Computed values

compound & space group & functional & result \\
\hline
PaSBr3 & C2/m, No. 12 & r2SCAN+rVV10 & electron mass parallel to the b-axis 10 m_0 \\
Mn3ZnC & Pm-3m, No. 221 & r2SCAN & Im ε_inter at ħω = 3 eV 10; Im ε_inter at ħω = 5 eV 9.5 \\
C18H18N8Pd & P-1, No. 2 & r2SCAN+rVV10 & Pugh ratio (K/G) 2.44; longitudinal elastic wave velocity (v_l) 3.44 km/s; transverse sound velocity 1.77 km/s; Debye-averaged speed of sound 1.98 km/s; T_Debye 282 K; κ_ph,min 0.89 W/m-K \\
MnCu3 & I4/mmm, No. 139 & r2SCAN & reflectance at a wavelength of 450 nm 48 %; reflectance at a wavelength of 550 nm 48 %; reflectance at a wavelength of 633 nm 53 %; reflectance at a wavelength of 650 nm 54 % \\